With DD-r2SCAN, we obtain for the B-vacancy pair (BBe–VBe) in wurtzite beryllium monoxide (P6₃mc, hexagonal) (in its lowest form at each charge) (remark: not checked against measurements) a relaxation volume (charge +1, Fermi level at the valence band top) of 0.5 Å³, a relaxation volume (charge +1, Fermi level at the conduction band bottom) of 8.6 Å³, a slope of the formation energy with tensile biaxial strain in the (001) plane (charge +1, Fermi level at the valence band top) of 51 meV/%, a slope of the formation energy with tensile strain under uniaxial stress along [100] (charge +1, Fermi level at the valence band top, minimum over orientations) of -6 meV/% and a slope of the formation energy with tensile strain under uniaxial stress along [100] (charge +1, Fermi level at the valence band top, maximum over orientations) of 39 meV/%.

Calculations on B on Si's site next to N on C's site in 4H-SiC (P63mc) (in its lowest form at each charge) with hybrid DFT (HSE06) (remark: not checked against measurements) yield a relaxation volume (charge 0) of -7.1 Å³, a slope of the formation energy with tensile biaxial strain in the (001) plane (charge 0) of 299 meV/% and a slope of the formation energy with tensile strain under uniaxial stress along [100] (charge 0) of 118 meV/%.

With hybrid DFT (HSE06), we obtain for the F-N pair (FO–NO) in zircon-type hafnium(IV) silicate (in its lowest form at each charge) (remark: not checked against measurements) a relaxation volume (charge +1, Fermi level at the valence band top) of 3.9 Å³ and a relaxation volume (charge +1, Fermi level at the conduction band bottom) of 7.8 Å³.

Calculations on the Ti-vacancy pair (TiMg–VO) in magnesium monoxide (Fm3̄m, cubic) (in its lowest form at each charge) with hybrid DFT (HSE06) (remark: not checked against measurements) yield a relaxation volume (charge +1, Fermi level at the valence band top) of 3.3 Å³ and a relaxation volume (charge +1, Fermi level at the conduction band bottom) of 13.7 Å³.

With DFT (r2SCAN), we obtain for Te incorporated on the As sublattice (TeAs) in zinc blende gallium monoarsenide (F4̄3m, cubic) (in its lowest form at each charge) a relaxation volume (charge +1, Fermi level at the valence band top) of 14.1 Å³, a relaxation volume (charge +1, Fermi level at the conduction band bottom) of 31.9 Å³, a slope of the formation energy with tensile biaxial strain in the (001) plane (charge +1, Fermi level at the valence band top) of -73 meV/% and a slope of the formation energy with tensile strain under uniaxial stress along [110] (charge +1, Fermi level at the valence band top) of -36 meV/%.

With DFT (r2SCAN), we obtain for the Ti-H pair (Ti_Si–Hᵢ) in beta-trisilicon tetranitride (P6₃/m, hexagonal) (in its lowest form at each charge) (remark: not checked against measurements) a relaxation volume (charge 0) of 10.3 Å³.

Calculations on the Au-Li pair (Au_Si–Liᵢ) in c-elemental silicon (in its lowest form at each charge) with DD-r2SCAN yield a relaxation volume (charge -1, Fermi level at the valence band top) of 8.6 Å³, a relaxation volume (charge -1, Fermi level at the conduction band bottom) of 11.3 Å³, a slope of the formation energy with tensile biaxial strain in the (001) plane (charge -1, Fermi level at the valence band top, minimum over orientations) of -75 meV/%, a slope of the formation energy with tensile biaxial strain in the (001) plane (charge -1, Fermi level at the valence band top, maximum over orientations) of -63 meV/%, a slope of the formation energy with tensile strain under uniaxial stress along [110] (charge -1, Fermi level at the valence band top, minimum over orientations) of -63 meV/% and a slope of the formation energy with tensile strain under uniaxial stress along [110] (charge -1, Fermi level at the valence band top, maximum over orientations) of 4 meV/%.

Calculations on Pd at an interstitial site (Pdᵢ) in rutile germanium(IV) oxide (in the lowest form on its migration path) with DFT-PBEsol (remark: not checked against measurements) yield a relaxation volume (charge +2, Fermi level at the valence band top) of 21.7 Å³ and a relaxation volume (charge +2, Fermi level at the conduction band bottom) of 38.2 Å³.

With DFT-PBEsol, we obtain for N at an interstitial site (Nᵢ) in tetragonal rutile tin(IV) oxide (in the lowest form on its migration path) (remark: not checked against measurements) a relaxation volume (charge +3, Fermi level at the valence band top) of 10.2 Å³ and a relaxation volume (charge +3, Fermi level at the conduction band bottom) of 36.0 Å³.

Calculations on the Ge-vacancy pair (GeY–VO) in cubic yttrium sesquioxide (Ia3̄, cubic) (in its lowest form at each charge) with DFT (r2SCAN) (remark: not checked against measurements) yield a relaxation volume (charge +1, Fermi level at the valence band top) of -6.3 Å³, a relaxation volume (charge +1, Fermi level at the conduction band bottom) of -1.9 Å³, a slope of the formation energy with tensile biaxial strain in the (001) plane (charge +1, Fermi level at the valence band top, minimum over orientations) of 13 meV/%, a slope of the formation energy with tensile biaxial strain in the (001) plane (charge +1, Fermi level at the valence band top, maximum over orientations) of 82 meV/%, a slope of the formation energy with tensile strain under uniaxial stress along [110] (charge +1, Fermi level at the valence band top, minimum over orientations) of -15 meV/% and a slope of the formation energy with tensile strain under uniaxial stress along [110] (charge +1, Fermi level at the valence band top, maximum over orientations) of 55 meV/%.

With DFT (r2SCAN), we obtain for one O atom captured by the Nb monovacancy in columbium carbide (Fm3̄m, cubic) (O next to 5 Nb, host C displaced off the lattice sites) (remark: rough, from a coarse k-mesh) a relaxation volume of -2.6 Å³.

With DFT (r2SCAN), we obtain for one N atom captured by the C monovacancy in ditantalum carbide (P3̄m1, trigonal) (N next to 6 Ta) (remark: rough, from a coarse k-mesh) a relaxation volume of -1.1 Å³.

With DFT (r2SCAN), we obtain for the Ta-H pair (Ta_Hf–Hᵢ) in polar orthorhombic hafnium(IV) oxide (Pca2₁, orthorhombic) (in its lowest form at each charge) (remark: the pair may not be bound; not checked against measurements) a relaxation volume (charge +2, Fermi level at the valence band top) of -1.2 Å³, a relaxation volume (charge +2, Fermi level at the conduction band bottom) of 2.4 Å³, a slope of the formation energy with tensile biaxial strain in the (001) plane (charge +2, Fermi level at the valence band top) of 19 meV/% and a slope of the formation energy with tensile strain under uniaxial stress along [100] (charge +2, Fermi level at the valence band top) of -42 meV/%.

With DFT (r2SCAN), we obtain for the C-vacancy pair (Cᵢ–V_Rh) in elemental rhodium (Fm3̄m, cubic) a relaxation volume (216-site supercell) of 2.3 Å³, a distance from the defect atom to the nearest Rh atom of 1.96 Å, a distance from the C defect atom to the center of the vacant site of 1.86 Å and a Bader charge of the C defect atom of -0.52 e.

With hybrid DFT (HSE06), we obtain for the N-N pair (NO–NO) in m-zirconium(IV) oxide (in its lowest form at each charge) (remark: the spin is unsure; not checked against measurements) a relaxation volume (charge +2, Fermi level at the valence band top) of 4.5 Å³ and a relaxation volume (charge +2, Fermi level at the conduction band bottom) of 3.3 Å³.

Calculations on the Cd-H pair (Cd_Ga–Hᵢ) in wurtzite gallium mononitride (P6₃mc, hexagonal) (in its lowest form at each charge) with DD-r2SCAN (remark: not checked against measurements) yield a relaxation volume (charge 0) of 11.0 Å³, a slope of the formation energy with tensile biaxial strain in the (001) plane (charge 0) of -204 meV/%, a slope of the formation energy with tensile strain under uniaxial stress along [100] (charge 0, minimum over orientations) of -94 meV/% and a slope of the formation energy with tensile strain under uniaxial stress along [100] (charge 0, maximum over orientations) of -56 meV/%.

With DFT (r2SCAN), we obtain for interstitial O in ZnTe (F-43m) (in the lowest form on its migration path) (remark: not checked against measurements) a relaxation volume (charge 0) of 13.5 Å³.

Calculations on the Ge-vacancy pair (GeAl–VAl) in sapphire (aluminum(III) oxide) (in its lowest form at each charge) with hybrid DFT (HSE06) (remark: the spin is unsure; not checked against measurements) yield a relaxation volume (charge 0) of 4.3 Å³.

Calculations on O at a vacancy of Nb near Nb on Al's site in triniobium aluminide (Pm3̄n, cubic) with DFT (r2SCAN) (remark: the lattice has imaginary phonons in one or more functionals; may depend on the cell's size) yield a relaxation volume (216-site supercell) of 3.9 Å³, a distance from the defect atom to the nearest Nb atom of 2.00 Å and a Bader charge of the O defect atom of -1.29 e.

Calculations on one F atom captured by the Nb monovacancy in niobium diboride (P6/mmm, hexagonal) (F next to 1 B, host B displaced off the lattice sites) with DFT (r2SCAN) (remark: the real crystal is probably full of vacancies, unlike this ideal one; rough, from a coarse k-mesh) yield a relaxation volume of 0.1 Å³.

Calculations on the Sc-W pair (ScHf–WHf) in hafnium zirconate (Pc, monoclinic) (an ordered alloy, in its lowest form at each charge) with DFT (r2SCAN) (remark: not checked against measurements) yield a relaxation volume (charge +1, Fermi level at the valence band top) of -3.7 Å³, a relaxation volume (charge +1, Fermi level at the conduction band bottom) of -1.6 Å³, a slope of the formation energy with tensile biaxial strain in the (001) plane (charge +1, Fermi level at the valence band top) of 56 meV/% and a slope of the formation energy with tensile strain under uniaxial stress along [100] (charge +1, Fermi level at the valence band top) of -15 meV/%.

With DFT (r2SCAN), we obtain for He trapped at a vacancy of Al in Ni2Al3 (P-3m1) (the lowest of the inequivalent Al sites, He next to 5 Ni and 3 Al) (remark: rough, from a coarse k-mesh) a relaxation volume of 2.1 Å³.

With hybrid DFT (HSE06), we obtain for Ca at an interstitial site (Caᵢ) in CuAu-I ordered InGaAs₂ (an ordered alloy, in the lowest form on its migration path) (remark: a rival form or path lies close; not checked against measurements) a relaxation volume (charge +2, Fermi level at the valence band top) of 27.1 Å³ and a relaxation volume (charge +2, Fermi level at the conduction band bottom) of 60.4 Å³.

Calculations on the S-Ga pair (S_O–Gaᵢ) in monoclinic gallium sesquioxide (in its lowest form at each charge) with DFT (r2SCAN) (remark: not checked against measurements) yield a relaxation volume (charge +1, Fermi level at the valence band top) of 32.9 Å³, a relaxation volume (charge +1, Fermi level at the conduction band bottom) of 40.2 Å³, a slope of the formation energy with tensile biaxial strain in the (001) plane (charge +1, Fermi level at the valence band top) of -404 meV/% and a slope of the formation energy with tensile strain under uniaxial stress along [100] (charge +1, Fermi level at the valence band top) of -73 meV/%.